Calculated properties

[r2SCAN + T-matrix and Boltzmann transport] cubic BAs, substitutional Fe on the B site, charge 0, 1 unpaired e⁻, defect conc. 1E20/cm³ (remark: this method missed its lab check; leaves out scattering by the defect's spin or reorientation; rough, as its spin state depends on the k-points): mean phonon-defect scattering rate at 1.5 THz (mass perturbation only) = 0.089 ns⁻¹, mean phonon-defect scattering rate at 2 THz (mass perturbation only) = 0.32 ns⁻¹, mean phonon-defect scattering rate at 3 THz (mass perturbation only) = 2.4 ns⁻¹, mean phonon-defect scattering rate at 4 THz (mass perturbation only) = 17 ns⁻¹, mean phonon-defect scattering rate at 6 THz (mass perturbation only) = 16 ns⁻¹, mean phonon-defect scattering rate at 8 THz (mass perturbation only) = 7.3 ns⁻¹
[r2SCAN + T-matrix and Boltzmann transport] AlN, substitutional Sn on the Al site, [defect] = 1×10²⁰ cm⁻³, q = -1, ignoring scattering from mobile carriers (remark: this method missed its lab check on dopants that give free carriers): mean phonon-defect scattering rate at 2 THz (mass perturbation only) = 1.8 ns⁻¹, mean phonon-defect scattering rate at 3 THz (mass perturbation only) = 17 ns⁻¹, mean phonon-defect scattering rate at 4 THz (mass perturbation only) = 150 ns⁻¹, mean phonon-defect scattering rate at 6 THz (mass perturbation only) = 150 ns⁻¹, mean phonon-defect scattering rate at 8 THz (mass perturbation only) = 58 ns⁻¹, mean phonon-defect scattering rate at 12 THz (mass perturbation only) = 69 ns⁻¹
[HSE06 (partly with r2SCAN force constants) + T-matrix and Boltzmann transport] monoclinic HfO2 in P21/c, P on O's site, threefold O site, charge +5, P relaxed off the site, like an interstitial beside a vacancy, no free-carrier scattering, 1e20 defects/cm³ (remark: the same calculation in r2SCAN missed its lab check on dopants that give free carriers; the host's anharmonic force constants fit less well than usual): mean phonon-defect scattering rate at 1.5 THz (mass perturbation only) = 0.0088 ns⁻¹, mean phonon-defect scattering rate at 2 THz (mass perturbation only) = 0.028 ns⁻¹, mean phonon-defect scattering rate at 3 THz (mass perturbation only) = 0.19 ns⁻¹, mean phonon-defect scattering rate at 4 THz (mass perturbation only) = 1.9 ns⁻¹, mean phonon-defect scattering rate at 6 THz (mass perturbation only) = 15 ns⁻¹, mean phonon-defect scattering rate at 8 THz (mass perturbation only) = 25 ns⁻¹
[r2SCAN + T-matrix and Boltzmann transport] diamond-cubic Ge in Fd-3m, Al on Ge's site, charge -1, no free-carrier scattering, 1e20 defects/cm³ (remark: this method missed its lab check on dopants that give free carriers): mean phonon-defect scattering rate at 0.5 THz (mass perturbation only) = 0.0042 ns⁻¹, mean phonon-defect scattering rate at 1 THz (mass perturbation only) = 0.070 ns⁻¹, mean phonon-defect scattering rate at 1.5 THz (mass perturbation only) = 0.42 ns⁻¹, mean phonon-defect scattering rate at 2 THz (mass perturbation only) = 2.6 ns⁻¹, mean phonon-defect scattering rate at 3 THz (mass perturbation only) = 16 ns⁻¹, mean phonon-defect scattering rate at 4 THz (mass perturbation only) = 18 ns⁻¹
[PBEsol (partly with r2SCAN force constants) + T-matrix and Boltzmann transport] GaN, substitutional Au on the Ga site, defect charge +1, spin moment 3 μB, concentration 1·10²⁰ cm⁻³, neglecting scattering by free electrons and holes (remark: the same calculation in r2SCAN missed its lab check on dopants that give free carriers; leaves out scattering by the defect's spin or reorientation; from a small supercell, whose images affect the defect strongly): mean phonon-defect scattering rate at 1 THz (mass perturbation only) = 0.19 ns⁻¹, mean phonon-defect scattering rate at 1.5 THz (mass perturbation only) = 1.2 ns⁻¹, mean phonon-defect scattering rate at 2 THz (mass perturbation only) = 5.9 ns⁻¹, mean phonon-defect scattering rate at 3 THz (mass perturbation only) = 130 ns⁻¹, mean phonon-defect scattering rate at 4 THz (mass perturbation only) = 59 ns⁻¹, mean phonon-defect scattering rate at 6 THz (mass perturbation only) = 32 ns⁻¹
[PBEsol (partly with r2SCAN force constants) + T-matrix and Boltzmann transport] β-Ga₂O₃ in No. 12, substitutional Nb on the Ga site, q = +2 defects on Ga(oct) sites at 1E20/cm³, excl. free-carrier scattering (remark: the same calculation in r2SCAN missed its lab check on dopants that give free carriers; the longest shear waves are probably too slow): mean phonon-defect scattering rate at 1 THz (mass perturbation only) = 0.011 ns⁻¹
[HSE06 (partly with r2SCAN force constants) + T-matrix and Boltzmann transport] 3C-SiC, substitutional W on the Si site, [defect] = 1×10²⁰ cm⁻³, q = +2, ignoring scattering from mobile carriers (remark: the same calculation in r2SCAN missed its lab check on dopants that give free carriers; from a small supercell, whose images affect the defect strongly): mean phonon-defect scattering rate at 2 THz (mass perturbation only) = 3.2 ns⁻¹, mean phonon-defect scattering rate at 3 THz (mass perturbation only) = 39 ns⁻¹, mean phonon-defect scattering rate at 4 THz (mass perturbation only) = 600 ns⁻¹, mean phonon-defect scattering rate at 6 THz (mass perturbation only) = 140 ns⁻¹, mean phonon-defect scattering rate at 8 THz (mass perturbation only) = 67 ns⁻¹, mean phonon-defect scattering rate at 12 THz (mass perturbation only) = 63 ns⁻¹
[PBEsol (partly with r2SCAN force constants) + T-matrix and Boltzmann transport] GaAs, substitutional Cl on the As site, [defect] = 1×10²⁰ cm⁻³, q = +2, ignoring scattering from mobile carriers (remark: the same calculation in r2SCAN missed its lab check on dopants that give free carriers): mean phonon-defect scattering rate at 0.5 THz (mass perturbation only) = 0.0042 ns⁻¹, mean phonon-defect scattering rate at 1 THz (mass perturbation only) = 0.077 ns⁻¹, mean phonon-defect scattering rate at 1.5 THz (mass perturbation only) = 0.56 ns⁻¹, mean phonon-defect scattering rate at 2 THz (mass perturbation only) = 3.3 ns⁻¹, mean phonon-defect scattering rate at 3 THz (mass perturbation only) = 10 ns⁻¹, mean phonon-defect scattering rate at 4 THz (mass perturbation only) = 2.9 ns⁻¹